{"compound": "rutile tin(IV) oxide", "system": "N_O defect, charge +1, spin 1, about Cs symmetry, nucleus: Sn with 6 O at 2.05 to 2.11 Å, 4.96 Å from the atom with the most spin, mean of 2 alike", "method": "r²SCAN on HSE06 geometries", "remark": "this charge is never the stable one", "N↑ − N↓ in the atom's Voronoi cell [electrons]": 0.000}
{"compound": "polar o-ZrO₂ with 6.25% of the cations replaced by Si", "system": "(111) film at +1% biaxial strain, one quasi-random Zr30Si2O64 cell, uniform polarization reversal through the tetragonal structure", "method": "r²SCAN+rVV10", "remark": "the polar phase is strongly distorted", "mean distance moved by the anions relative to the cations [Å]": 0.442, "path-averaged effective charge of an anion [e]": -1.96}
{"compound": "free-standing 2H-WS₂ monolayer containing C_S next to V_S in the opposite S sublayer", "method": "r²SCAN+rVV10", "remark": "not checked against measurements", "binding energy of the complex (neutral pair from neutral constituents, energy released on pairing) [eV]": 1.22}
{"compound": "gaseous GeCl(NMe2)", "system": "name: chloro(dimethylamido)germanium", "method": "ωB97X-D3(BJ)", "q_Hirshfeld(Ge) [e]": 0.30, "q_Hirshfeld(Cl) [e]": -0.22, "Hirshfeld charge on the NMe2 ligand [e]": -0.08}
{"compound": "As in place of one Si atom 6.1 Å below the Si-terminated CoSi2(111) surface", "method": "BEEF-vdW on rescaled rev-vdW-DF2 geometries", "remark": "the same calculation in rev-vdW-DF2 missed its lab check on pure metals; the thin clean slab is slightly more stable with its upper planes slid", "E_form(As_Si) with respect to AsH₃(g) − 3/2 H₂(g) and solid Si [eV]": 0.11}
{"compound": "gas-phase protolysis Cu(iPr-amd) + N2H4 → Cu(NH2NH) + HiPr-amd", "system": "HiPr-amd: N,N'-diisopropylacetamidine, iPr-amd: N,N'-diisopropylacetamidinate", "method": "transition-state theory with Eckart tunneling on PW6B95-D3(BJ)//ωB97X-D3(BJ)", "remark": "the same calculation in ωB97M-V missed its lab check on rates; in ωB97M-V at 300 °C it's limited by the products' separation, so only an upper bound; overstated, as the saddle lies below the reactants; the pair may be trapped as a complex", "log10 of the high-pressure-limit rate constant (cm³ molecule⁻¹ s⁻¹) at 100 °C": -18.4, "log10 of the high-pressure-limit rate constant (cm³ molecule⁻¹ s⁻¹) at 200 °C": -16.2, "log10 of the high-pressure-limit rate constant (cm³ molecule⁻¹ s⁻¹) at 300 °C": -14.8, "log10 of the high-pressure-limit rate constant (cm³ molecule⁻¹ s⁻¹) at 400 °C": -13.7}
{"compound": "polar o-ZrO₂ with 3.12% of the cations replaced by Sn", "system": "stress-free, one quasi-random Zr31SnO64 cell, lowest unconstrained path found for polarization reversal in 32 formula units", "method": "DFT (PBEsol)", "remark": "not checked against measurements", "energy barrier for polarization reversal [meV per formula unit]": 38.2}
{"compound": "dissociative electron capture by gaseous AlH(NCO) to give Al(NCO)⁻ and atomic hydrogen", "method": "r²SCAN-D4//ωB97X-D3(BJ)", "remark": "not checked against measurements", "E_th (thermochemical, 0 K) [eV]": 1.41}
{"compound": "a-InGaZnO (In:Ga:Zn = 3:1:2)", "system": "O atom (bonded to 2 In and 1 Ga; 3.38 Å from the defect) at interstitial H (charge -1; as a hydroxyl; nearest metals Zn at 2.5 Å, Ga at 2.9 Å, In at 2.9 Å, Ga at 2.9 Å and In at 3.0 Å)", "method": "DFT (r2SCAN)", "remark": "such values missed their lab check; a learned potential made the glass; it may ionize in a larger cell; metals trap two of the electrons, and in HSE06 such forms are almost never as stable as charge +1", "¹⁷O quadrupole coupling C_Q (eQV_zz/h) [MHz]": 5.76, "asymmetry η_Q of the quadrupole coupling tensor": 0.46}
{"compound": "Ru(0001) (clean surface)", "system": "reaction HfCp(NMe2)3 → C11H22HfN3* + H* (by C-H scission; HfCp(NMe2)3 = (cyclopentadienyl)tris(dimethylamido)hafnium) at a full inhibitor layer of trimethoxy(propyl)silane (bound by Si(nPr)(OMe)3 → SiC6H15O3* + ½ H2; 1.9 per nm²), 1.57 nm² cell, gas at 10 Pa", "method": "transition-state theory on rev-vdW-DF2//r²SCAN+rVV10", "remark": "not checked against measurements; an unconfirmed saddle; assumes that the H is carried off; the inhibitors move aside, over an unknown barrier; with estimated vibrations", "log10 of the net turnover frequency in s⁻¹ at 150 °C, neglecting competing reactions": -19.9, "log10 of the net turnover frequency in s⁻¹ at 250 °C, neglecting competing reactions": -17.5, "log10 of the net turnover frequency in s⁻¹ at 350 °C, neglecting competing reactions": -15.7}
{"compound": "4H-SiC", "space_group": "P63mc", "system": "Mo on Si's site, on the quasi-cubic site of Si, net spin 1 μB at charge +1 and 2 μB at charge 0", "method": "DFT (r2SCAN)", "remark": "such barriers missed their lab check, and real ones can be far lower", "E_b,n (classical, CC diagram, q = +1 before capture) [eV]": 1.90, "non-radiative electron-capture barrier by Marcus theory, starting from charge state +1 [eV]": 1.65, "activation barrier for capture of a hole at charge 0, Marcus model [eV]": 0.27}
{"compound": "α-cristobalite SiO₂(101) surface with 4.9 single silanols/nm²", "system": "etch step (*O)3TiF + HF(g) → (*O)2TiF2···*OH (HF adding across the Ti-O back bond; Ti in place of the reacting Si atom), 1.63 nm² cell", "method": "rev-vdW-DF2//r²SCAN+rVV10", "remark": "not checked against measurements", "adsorption energy E_ads before reaction (negative = exothermic) [eV]": -0.38, "reaction energy ΔE_r (product relative to isolated reactants) [eV]": -0.44, "reaction energy ΔE at the best site identified (product minus isolated reactants) [eV]": -0.86}